First-principles data

Q: What does HSE06 give for substitutional Ta on the Al site in α-Al$_{2}$O$_{3}$ (space group R$\bar{3}$c) (net spin moment: 3 μB for charge -1, 2 μB for charge -2)?
A: The charge-state transition level (−/2−) referenced to the VBM is 7.79 eV and the charge-state transition level (−/2−) under the CBM is 0.33 eV.

Task: estimate the HSE06 + a hydrogenic model with r2SCAN's band mass result for substitutional Gd on the Pb site in rock-salt PbSe (space group Fm$\bar{3}$m) (remark: spin-orbit coupling matters here, and is left out; this method missed its lab check; 4f levels left out).
Answer: charge-state transition level (+/0) referenced to the VBM 0.72 eV and charge-state transition level (+/0) under the CBM 0.00 eV